Simulation summary

DFT-r2SCAN gives an indium-on-tin substitution (site 2 of 2) in Pb3Sn3Se2Te4 [C2/m, monoclinic] (16.7% In doping) a calculated gap between filled and empty levels of 0.000 eV.
rev-vdW-DF2 predicts that CsRbPtC2 [P3m1, trigonal] (remark: doubtful) has a hole mass (harmonic mean over directions) of 0.375 m_e.
HISS predicts that the (10-11) surface of FeNi6 [R-3] (4.1 Å film) has a density of states within about 0.2 eV of the Fermi level of 0.294 states/eV per atom and a largest spin moment on one atom of 3.348 μB.
DFT-PBEsol gives a (010)-oriented surface of ordered Mg0.5Zn0.5Te [Pna21, orthorhombic] (13.3 Å thin film) a surface energy of 0.30 J/m2.
vdW-DF-cx predicts that ZrTaW4 [P63mc] has a calculated band gap of 0.00 eV.
DFT-r2SCAN predicts that a (0001)-oriented surface of Pt3AuSb8 [R-3, rhombohedral] (3.8 Å thin film) has a work function of 4.36 eV.
r2SCAN+D3(BJ) predicts that an atomically thin sheet of SrBi2O4 [R-3m, rhombohedral] (layer count 2) has a mean electron effective mass of 1.15 m_e.
PET-MAD-S 1.6 (machine-learned potential) gives Be2HgZnSeTe3 [Pmm2, orthorhombic] a formation energy of -0.47 eV/atom.
DFT-r2SCAN gives a nickel-on-rhodium substitution (site 2 of 2) in Rh3In [I4/mmm, tetragonal] (6.67% Ni doping) a density of states within about 0.4 eV of the Fermi level of 0.997 states/eV per atom.
DFT-PBEsol gives a (100) film of LaPtAuAl2 (about 9 Å thick (on the ordered crystal's own axes), with Mg for the outermost Al) a density of states within about 0.2 eV of the Fermi level of 0.656 states/eV per atom.
DFT-HSE06 predicts that a (001)-oriented surface of Au5Cu4 [I4/mmm, tetragonal] (3.6 Å thin film) (remark: doubtful: it includes the strain energy of another functional's geometry) has a surface energy of 1.20 J/m2.
r2SCAN+SOC gives the (010) surface of Y2Te3 [Fddd] (12.1 Å film) (remark: doubtful: it includes the strain energy of another functional's geometry) a surface energy of 0.39 J/m2.
DFT-PBEsol gives a (001)-oriented surface of La3PSe2 [Immm, orthorhombic] (6.4 Å thin film) a density of states within about 0.2 eV of the Fermi level of 0.373 states/eV per atom.
DFT-HSE06 gives a neutral Pd interstitial in La2Pd6Sn [P-3] (27-atom cell, from the pure elements) (remark: doubtful: it includes the strain energy of another functional's geometry) a formation energy of 0.62 eV.
SevenNet-0 (machine-learned potential) gives TiVPd4 [C2/m, monoclinic] an energy of mixing from VPd2 and TiPd2 in the Immm structure of -18.51 meV/atom.
SG4 predicts that a calcium-on-yttrium substitution in Mg3Y2Cu [R-3m, rhombohedral] (1 of 8 replaced) has a density of states within about 0.4 eV of the Fermi level of 0.891 states/eV per atom.